rev-vdW-DF2 gives the reaction HCOOH* → HCO* + OH* on Ru(10-15) precovered with 2.2 tmm per nm² (1.35 nm² cell, tmm: trimethylenemethane) (remark: this method missed its lab check on clean surfaces' barriers; the layer has a lower arrangement that the search missed; counts from the reactant's rearranged layer; the search may have missed a lower arrangement of the layer; any barrier to entering the layer is left out) a saddle-point energy with respect to the gaseous reactant of -0.72 eV.
RPBE//rev-vdW-DF2 gives the elementary step Ir(CH2CHCH2)(CO)3* → Ir(CH2CHCH2)(CO)2* + CO* on Ir(211) at an O precoverage of 7.7 nm⁻² (1.82 nm² cell) a saddle-point energy with respect to the gaseous reactant of 1.01 eV.
r²SCAN+rVV10//rev-vdW-DF2 predicts that the reaction N2H4* → NH2NH* + H* on Mo(110) precovered with 5.3 Cl per nm² (1.12 nm² cell) (remark: the same calculation in rev-vdW-DF2 missed its lab check on clean surfaces' barriers; the layer rearranges into a higher form than its reference, and a lower one may exist; any barrier to entering the layer is left out) has a saddle-point energy with respect to the gaseous reactant of -0.85 eV.
RPBE//rev-vdW-DF2 predicts that the reaction Rh(EtCp)(cod)* → Rh(EtCp)* + cod* on Rh(111) precovered with 1.3 (EtCp) per nm² (1.57 nm² cell, cod: 1,5-cyclooctadiene) (remark: any barrier to entering the layer is left out; DFT didn't follow the whole path) has a saddle-point energy with respect to the gaseous reactant of 2.57 eV.